Q: What does rev-vdW-DF2 give for the neutral tellurium vacancy (site 2 of 2) in Te<sub>3</sub>Se<sub>4</sub> (C2/m) (35-site supercell, μ_Te at the Te-rich limit) (remark: doubtful: it includes the strain energy of another functional's geometry)?
A: The ΔE<sub>f</sub> is 0.2 eV.

Q: What does HSE06 give for a phosphorus-for-sulfur substitution (site 3 of 5) in ZnCd<sub>5</sub>S<sub>5</sub>Te (Cm) (1 of 15 replaced)?
A: The calculated maximum gap around the Fermi energy is 1.354 eV and the calculated E<sub>gap</sub> (HOMO-LUMO) is 0.000 eV.